First-principles data

| Formula | Space group | Theory | MLIP-predicted c-axis CTE at room temperature [ppm/°C] |
|---|---|---|---|
| CuCrO2 | R-3m | a learned potential, quasi-harmonic to first order, on a structure that the potential relaxed and DFT didn't | 1.4 |